DFT results

Cu5 Pd4 Ti1 (space group #2)
functional: r2SCAN
Bader partial charge averaged over Ti sites: 1.54 e
Bader partial charge averaged over Pd sites: -0.47 e
Bader partial charge averaged over Cu sites: 0.07 e

Ag2 F9 Rb3 (space group #164)
functional: r2SCAN
Bader partial charge averaged over Rb sites: 0.92 e
Bader partial charge averaged over Ag sites: 1.52 e
Bader partial charge averaged over F sites: -0.64 e

Ce1 Cl1 Mo1 O4 (space group #14)
functional: r2SCAN+U
Bader partial charge averaged over Ce sites: 2.25 e
Bader partial charge averaged over Mo sites: 2.84 e
Bader partial charge averaged over O sites: -1.09 e
Bader partial charge averaged over Cl sites: -0.75 e

Mn1 S1 Te1 (space group #156)
functional: r2SCAN+rVV10
Bader partial charge averaged over Mn sites: 1.09 e
Bader partial charge averaged over Te sites: -0.23 e
Bader partial charge averaged over S sites: -0.85 e

Sr2LaZn2 (space group P4/mbm)
functional: r2SCAN
Bader partial charge averaged over Sr sites: 1.19 e
Bader partial charge averaged over La sites: 0.36 e
Bader partial charge averaged over Zn sites: -1.37 e

NaTlNiF6 (space group P-31c)
functional: r2SCAN+U
Bader partial charge averaged over Na sites: 0.92 e
Bader partial charge averaged over Tl sites: 1.93 e
Bader partial charge averaged over Ni sites: 1.49 e
Bader partial charge averaged over F sites: -0.72 e

Ga1 Sn1 Y2 (space group #38)
functional: r2SCAN
Bader partial charge averaged over Y sites: 1.55 e
Bader partial charge averaged over Ga sites: -1.43 e
Bader partial charge averaged over Sn sites: -1.67 e

Rb3Sc2CrS6 (space group C2/m)
functional: r2SCAN
Bader partial charge averaged over Rb sites: 0.79 e
Bader partial charge averaged over Sc sites: 1.89 e
Bader partial charge averaged over Cr sites: 1.45 e
Bader partial charge averaged over S sites: -1.27 e

Zn3SnSb3 (space group R-3)
functional: r2SCAN+rVV10
Bader partial charge averaged over Zn sites: 0.29 e
Bader partial charge averaged over Sn sites: 0.54 e
Bader partial charge averaged over Sb sites: -0.47 e

Cl6 In1 Sr1 Y1 (space group #163)
functional: r2SCAN+rVV10
Bader partial charge averaged over Sr sites: 1.63 e
Bader partial charge averaged over Y sites: 2.18 e
Bader partial charge averaged over In sites: 0.84 e
Bader partial charge averaged over Cl sites: -0.78 e

C4 Ti5 V1 (space group #12)
functional: r2SCAN
Bader partial charge averaged over Ti sites: 1.27 e
Bader partial charge averaged over V sites: 1.57 e
Bader partial charge averaged over C sites: -1.98 e

Ga1 Hf4 Zr1 (space group #12)
functional: r2SCAN
Bader partial charge averaged over Hf sites: 0.21 e
Bader partial charge averaged over Zr sites: 0.51 e
Bader partial charge averaged over Ga sites: -1.34 e